crystal	case	functional	remark	result
the reaction SiH3OC(CH3)(CHC(CH3)(O))* → SiH2OC(CH3)(CHC(CH3)(O))* + H* on Ru(10-15)	-	harmonic transition-state theory on r2SCAN+rVV10//rev-vdW-DF2	the same calculation in rev-vdW-DF2 missed its lab check on barriers; it probably has a faster way to split; no saddle, as the path falls straight to the products; a reactant or product has no intact minimum	log10 k_b (s⁻¹ per site, unit coverages) at 300 °C -21.6
*MoF₆ → *MoF₅ + *F over Mo(321)	-	harmonic transition-state theory on r2SCAN+rVV10//rev-vdW-DF2	the same calculation in rev-vdW-DF2 missed its lab check on barriers; it probably has a faster way to split; no saddle, as the path falls straight to the products; a reactant or product has no intact minimum; further bonds break past the saddle	log10 k_b (s⁻¹ per site, unit coverages) at 300 °C -10.0
the reaction CH3NH2* → CH2NH2* + H* on Si-terminated hexagonal MoSi2(10-11)	-	harmonic transition-state theory on r2SCAN+rVV10//rev-vdW-DF2	the same calculation in rev-vdW-DF2 missed its lab check on barriers; the surface itself rearranges	log10 k_b (s⁻¹ per site, unit coverages) at 300 °C -0.5
*BH₂I → *BHI + *H over Cu(111)	-	harmonic transition-state theory on optB88-vdW//rev-vdW-DF2	the same calculation in rev-vdW-DF2 missed its lab check on barriers; only an estimate, as no saddle converged; a reactant or product has no intact minimum	log10 k_b (s⁻¹ per site, unit coverages) at 300 °C 7.4
dissociation of adsorbed SiH₃Br into adsorbed SiH₂Br and adsorbed H on the Si-terminated (021) surface of C49-TiSi₂ (indexed with a < c < b)	-	harmonic transition-state theory on RPBE//rev-vdW-DF2	the saddle has no imaginary mode on a rigid slab	log10 k_b (s⁻¹ per site, unit coverages) at 300 °C 3.4; log10 of the reactive sticking probability at 300 °C -7.6
reaction Ni(acac)* → Ni* + acac* on Al/Ni-terminated NiAl(110) precovered with 12.8 Al per nm²	0.94 nm² cell, acac: acetylacetonate	harmonic transition-state theory on optB88-vdW//rev-vdW-DF2	the same calculation in rev-vdW-DF2 missed its lab check on clean surfaces' barriers; the surface itself rearranges	log10 k_b (s⁻¹ per site, unit coverages) at 300 °C 3.1
the reaction SiCl3CH3* → SiCl2CH3* + Cl* on Co/Si-terminated CoSi(100)	-	harmonic transition-state theory on RPBE//rev-vdW-DF2	DFT didn't follow the whole path	log10 k_b (s⁻¹ per site, unit coverages) at 300 °C 1.5; log10 of the reactive sticking probability at 300 °C -11.3
splitting of SiH₃OC(CH₃)(CHC(CH₃)(O))* on Rh(211) into co-product adsorbates acetylacetonate (acac*) and SiH₃*	acac: acetylacetonate	harmonic transition-state theory on optB88-vdW//rev-vdW-DF2	the same calculation in rev-vdW-DF2 missed its lab check on barriers; a bond is so stretched that an adsorbate may be little more than its pieces; the path may rise further; it probably has a faster way to split; only an estimate, as no saddle converged; further bonds break past the saddle	log10 k_b (s⁻¹ per site, unit coverages) at 300 °C -2.1
the reaction SiHBr* → SiBr* + H* on Si-terminated TaSi2(10-12)	-	harmonic transition-state theory on rev-vdW-DF2	this method missed its lab check on barriers	log10 k_b (s⁻¹ per site, unit coverages) at 300 °C 10.7
the reaction IrCl3* + Si(CH3)3* → IrCl2* + SiCl(CH3)3* on Ir(111)	-	harmonic transition-state theory on r2SCAN+rVV10//rev-vdW-DF2	the same calculation in rev-vdW-DF2 missed its lab check on barriers; a bond is so stretched that an adsorbate may be little more than its pieces	log10 k_b (s⁻¹ per site, unit coverages) at 300 °C 1.9
the reaction SiI2N(C(CH3)(NCH3))(CH3)* → Me-amd* + SiI2* on Ni/Si-terminated NiSi(111)	Me-amd: N,N'-dimethylacetamidinate	harmonic transition-state theory on RPBE//rev-vdW-DF2	the surface itself rearranges; a bond is so stretched that an adsorbate may be little more than its pieces; only an estimate, as no saddle converged	log10 k_b (s⁻¹ per site, unit coverages) at 300 °C 0.8
the reaction CH3CHC* → CH2CHC* + H* on Mo/N-terminated β-Mo2N(001)	-	harmonic transition-state theory on optB88-vdW//rev-vdW-DF2	the same calculation in rev-vdW-DF2 missed its lab check on barriers; the program warned about an electronic state	log10 k_b (s⁻¹ per site, unit coverages) at 300 °C 5.3
formation of Al(N(CH₃)₂)3I* and TiI₃* from Al(N(CH₃)₂)3* and TiI₄* on the Al termination of γ-TiAl(110)	-	harmonic transition-state theory on RPBE//rev-vdW-DF2	may include the slab's own magnetism; the program warned about an electronic state; close to its periodic image, so may depend on the cell's size	log10 k_b (s⁻¹ per site, unit coverages) at 300 °C 6.6
I elimination from adsorbed cyclo[CH(SiI₃)CHCHCHCH] to adsorbed cyclo[CH(SiI₂)CHCHCHCH] plus adsorbed I on the Si-terminated NbSi₂(101̄2) surface	-	harmonic transition-state theory on RPBE//rev-vdW-DF2	a bond is so stretched that an adsorbate may be little more than its pieces; the surface itself rearranges; the barrier may be too low, as DFT didn't follow the whole path	log10 k_b (s⁻¹ per site, unit coverages) at 300 °C -3.6